DFT results

PtPdSn4 in P4/mmm, no. 123, neutral Sn vacancy, supercell of 24 atoms by DFT-r2SCAN -> mean outward shift of the defect site's first shell of neighbours 0.083 Å, largest shift of a host atom 0.164 Å
Ni3Si4 in P-1, no. 2, neutral Si vacancy (6-fold site), supercell of 35 atoms by DFT-r2SCAN -> mean outward shift of the defect site's first shell of neighbours 0.070 Å, largest shift of a host atom 0.175 Å
NbWS4 in P1, no. 1, neutral Nb vacancy, supercell of 36 atoms by r2SCAN+D3(BJ) -> mean outward shift of the defect site's first shell of neighbours 0.025 Å, largest shift of a host atom 0.095 Å
Hf3Ta2C5 in C2/m, neutral Hf vacancy (site 1 of 2), 30-atom cell by DFT-r2SCAN -> mean outward shift of the defect site's first shell of neighbours 0.081 Å, largest shift of a host atom 0.082 Å
AuNi5Te8 in I-4m2, no. 119, neutral Te vacancy (next to 4 Ni), supercell of 28 atoms by DFT-r2SCAN -> mean outward shift of the defect site's first shell of neighbours 0.524 Å, largest shift of a host atom 1.534 Å
V6RuPd in Pm-3, neutral Ru-on-V antisite, 32-atom cell by DFT-r2SCAN -> mean outward shift of the defect site's first shell of neighbours 0.007 Å, largest shift of a host atom 0.049 Å
TaNb12Sb3 in Pmmm, no. 47, neutral Nb vacancy (site 1 of 5), supercell of 32 atoms by DFT-r2SCAN -> mean outward shift of the defect site's first shell of neighbours -0.016 Å, largest shift of a host atom 0.210 Å
huntite-type NdAl3B4O12, neutral B vacancy (site 1 of 2), supercell of 40 atoms by DFT-PBEsol -> mean outward shift of the defect site's first shell of neighbours 0.080 Å, largest shift of a host atom 0.080 Å
Mn12Ge5 in R32, no. 155, neutral Mn vacancy (9-fold site), supercell of 34 atoms by DFT-r2SCAN -> mean outward shift of the defect site's first shell of neighbours -0.060 Å, largest shift of a host atom 0.182 Å
hexagonal Li3Sb in P6_3/mmc, no. 194, neutral Li vacancy (9-fold site), 24-atom supercell at +2.4% (0001) epitaxial strain by DFT-PBEsol -> mean outward shift of the defect site's first shell of neighbours -0.090 Å, largest shift of a host atom 0.146 Å
Ag2Sn in P-62m, neutral Ag vacancy (13-fold site), 27-atom cell by DFT-r2SCAN -> mean outward shift of the defect site's first shell of neighbours 0.011 Å, largest shift of a host atom 0.247 Å
MgLaCu2Si2 in C2/m, no. 12, neutral Mg vacancy, supercell of 24 atoms by DFT-r2SCAN -> mean outward shift of the defect site's first shell of neighbours -0.086 Å, largest shift of a host atom 0.187 Å
Cd4ZnS4Se in Cm, no. 8, neutral S vacancy (site 3 of 4), supercell of 30 atoms by DFT-r2SCAN -> mean outward shift of the defect site's first shell of neighbours -0.312 Å, largest shift of a host atom 0.491 Å
Zr2Fe3Ni in P6_3/mmc, no. 194, neutral Ni vacancy, supercell of 36 atoms by DFT-PBEsol (remark: doubtful: a label or description may not fit the structure that was computed) -> mean outward shift of the defect site's first shell of neighbours -0.007 Å
TiNb2Ru4Al in R-3m, no. 166, neutral Ru vacancy (next to 3 Al, 4 Nb and 1 Ti), supercell of 32 atoms by DFT-r2SCAN -> mean outward shift of the defect site's first shell of neighbours -0.080 Å, largest shift of a host atom 0.156 Å
LiZnCl3 in C2/m, no. 12, neutral Zn vacancy, supercell of 30 atoms by r2SCAN+D3(BJ) -> mean outward shift of the defect site's first shell of neighbours -0.303 Å, largest shift of a host atom 1.448 Å